First-principles data

compound; system; theory; remark; result
threefold-coordinated Si site (two Si neighbors, one O neighbor) with H added to its dangling bond near the HfSiO4/Si(001) boundary; 0.7 Å below the upper HfSiO4/Si(001) interface (interface 1), in the Si; HSE06; "one site in one model; a lower structure may be missing; this method missed its lab check"; passivation energy relative to H2 molecules (negative if exothermic) with the Fermi level at Si midgap -1.28 eV
N dangling bond (back-bonded to two Si atoms) with added H near the Si3N4/Si(001) interface; distance from interface 2 into the amorphous Si3N4: 0.1 Å; HISS; "one site in one model; a lower structure may be missing; not checked against measurements"; passivation energy relative to H2 molecules (negative if exothermic) with the Fermi level at Si midgap -2.16 eV
oxygen vacancy with 2 incorporated hydrogen atoms near the interface of amorphous Al2O3 on amorphous SiO2; distance from interface 1 into the amorphous Al2O3: 1.2 Å; HISS; "one site in one model; includes a wider rearrangement of the stack; an unsure charge correction; a lower structure may be missing; not checked against measurements"; E_reaction (passivation, H2 reservoir) at EF = E_midgap of amorphous Al2O3, negative for exothermic 0.18 eV
Ga dangling bond (backed by three N) after H addition, near the HfO2/GaN(0001) interface; 0.7 Å into the GaN from its (0001) gallium-face interface with HfO2 (interface 1); HSE06; "one site in one model; a lower structure may be missing; not checked against measurements"; ΔE_rxn for passivation at EF = (EC + EV)/2 of GaN (molecular H2 reservoir, negative = exothermic) 0.06 eV
C vacancy with added 4 H near the interface of nitrided SiO2 on the polar faces of 4H-SiC; 3.8 Å from interface 1 into the 4H-SiC, Si-face (0001) 4H-SiC in contact with nitrided SiO2; r²SCAN; "one site in one model; not checked against measurements"; energy change on passivation with the atomic chemical potential set by H2 molecules and the Fermi level at the center of the 4H-SiC bandgap (negative if energy is released) -0.50 eV
C on N's site with added H near the interface of pseudomorphic Al0.25Ga0.75N on GaN(0001); 4.2 Å into the GaN from its (0001) gallium-face interface with Al0.25Ga0.75N (interface 1); HISS; "one site in one model; not checked against measurements"; ΔE_rxn for passivation at EF = (EC + EV)/2 of GaN (molecular H2 reservoir, negative = exothermic) -0.27 eV